DFT results

Calculations on the (001) surface of rock-salt HfN (space group Fm-3m) (4.5 Å film) with AM05 yield an E<sub>vac</sub> − E<sub>F</sub> of 2.96 eV. In experiments on HfN (Fm-3m), the work function is 3.7 eV. With r2SCAN, we obtain for a (010) slab of VMoH (vanadium molybdenum hydride) (space group Cm) (4.7 Å film) an E<sub>vac</sub> − E<sub>F</sub> of 3.86 eV. Calculations on the (010) surface of LaAu (space group Cmcm) (17.0 Å film) with PBE yield an E<sub>vac</sub> − E<sub>F</sub> of 1.85 eV. With rev-vdW-DF2, we obtain for a free-standing 2D crystal of CdI2-type iron(II) bromide (1 layer) an E<sub>vac</sub> − E<sub>F</sub> of 5.41 eV.